Q: What does r²SCAN+rVV10 give for the reaction Hf-O + CH3OH → Hf-OCH3 + H-O of one molecule with one Hf-O bond in HfO<sub>2</sub> in the amorphous state (initial state with the molecule next to one typical site: 2.2 Å bond, target Hf with 8 O neighbors, leaving O with 3 Hf neighbors, angles to the bond 103° and 144°) (remark: a learned potential made the glass; other bonds change too)?
A: The distance of the departing oxygen atom from the attacked hafnium atom is 2.20 Å, the distance between the attacked Hf and the O of the molecule is 3.66 Å, the d(O_molecule–H_transferred) is 1.06 Å and the O···H distance (leaving atom to transferred atom) is 4.27 Å.

Q: What does r²SCAN+rVV10 give for the reaction Hf-O + H2O → Hf-OH + H-O of one molecule with one Hf-O bond in Hf<sub>2</sub>Si<sub>2</sub>O<sub>5</sub>N<sub>2</sub> in the amorphous state (at one 2.02 Å bond picked for a low transition state, with the attacked Hf bonded to 3 O and 2 N, and the leaving O to 3 Hf at angles of 122° and 133° to the bond, in the product) (remark: a learned potential made the glass; other bonds change too; the attacked bond doesn't fully break)?
A: The distance of the departing oxygen atom from the attacked hafnium atom is 2.07 Å, the distance between the attacked Hf and the O of the molecule is 2.03 Å, the d(O_molecule–H_transferred) is 3.13 Å and the O···H distance (leaving atom to transferred atom) is 0.99 Å.